Calculated properties

Calculations on rhombohedral Sc4InN5 (R-3m, no. 166) (+0.5% uniaxial strain along [11-20]) with LDA yield a lattice parameter c of 38.48 Å, a volumetric mass density of 5.395 g/cm³, a mean NN distance of 2.224 Å, a minimum first-shell coordination distance d_min of Sc of 2.204 Å, a maximum first-shell bond length around scandium of 2.240 Å and an average transverse strain of -0.104 %.